DFT results

[Hf(C3H4O3)(H2O)6]²⁺ in aqueous solution, dodecahedral, singlet, ligand bound by 1 alcohol O and 1 carboxyl O; ligand, in any protonation state: L-lactate | ωB97M-V/SMD//B3LYP-D4 with no outer waters | Wiberg index of the Hf–O_alc bond to the ligand 0.87 | Wiberg bond order between hafnium and the coordinated carboxyl oxygen 0.52 | lowest Wiberg index between hafnium and an aqua ligand 0.32 | max Wiberg BO for Hf–aqua bonds 0.40